Q: What does r²SCAN give for an As atom occupying a Se lattice site (As$_{Se}$) in orthorhombic Cd2 Mg1 S2 Se1 [#44] (1 in 5)?
A: The net μ$_{spin}$ per cell is 1 μ_B and the largest single-site spin moment (m$_{max}$) is 0.366 μ_B.